Calculated properties

Q: What does r²SCAN+rVV10 give for F in place of O at the head-to-tail 90° domain wall on (101) in tetragonal PbTiO3 (charge +1, defect at (0.5, 0.5, 0) of the non-polar parent's cell, one defect per 89 Å² of wall) (remark: not checked against measurements; the periodic cell distorts the wall's potential step; uncorrected for its images' field, which can attract the wall; a lower bound)?
A: The overall energy barrier for the domain wall to pass the defect, easier direction is 0.267 eV and the overall energy barrier for the domain wall to pass the defect, harder direction is 0.279 eV.